c-BN, carbon-for-nitrogen substitution, charge 0, spin 1/2, about C3v symmetry, nucleus: B with 4 N at 1.56 to 1.58 Å, 4.03 Å from the atom with the most spin, mean of 3 alike
functional: r2SCAN on HSE06 geometries
¹¹B nuclear quadrupole coupling eQV_zz/h: 0.26 MHz
Voronoi spin population of the atom: 0.010 electrons

α-quartz SiO2 (P3221, trigonal), boron-for-silicon substitution complexed with a germanium-for-silicon substitution, charge +1, spin 1, about C1 symmetry, nucleus: B with 4 O at 1.41 to 1.46 Å, part of the defect, 1.46 Å from the atom with the most spin
functional: r2SCAN on HSE06 geometries
remark: HSE06, which gave the structure, may spread the hole too far
¹¹B nuclear quadrupole coupling eQV_zz/h: -0.64 MHz
Voronoi spin population of the atom: -0.033 electrons

diamond cubic Si, substitutional boron complexed with a silicon self-interstitial, charge 0, spin 1/2, about Cs symmetry, nucleus: B with 4 Si at 1.98 to 2.14 Å, part of the defect and with the most spin
functional: HSE06
remark: this charge is never the stable one
¹¹B nuclear quadrupole coupling eQV_zz/h: -1.26 MHz
EFG asymmetry (V_xx − V_yy)/V_zz: 0.40
Voronoi spin population of the atom: 0.360 electrons
s contribution to the site's PAW-sphere spin magnetisation: 0.015 electrons
PAW-sphere p spin population of the atom: 0.176 electrons

sinoite (Si2N2O), boron-for-silicon substitution complexed with a missing oxygen atom, charge 0, spin 1/2, about C1 symmetry, nucleus: B with 3 N at 1.47 to 1.48 Å, part of the defect, 3.75 Å from the atom with the most spin
functional: HSE06
¹¹B nuclear quadrupole coupling eQV_zz/h: 3.33 MHz
EFG asymmetry (V_xx − V_yy)/V_zz: 0.06
Voronoi spin population of the atom: 0.023 electrons
PAW-sphere p spin population of the atom: -0.001 electrons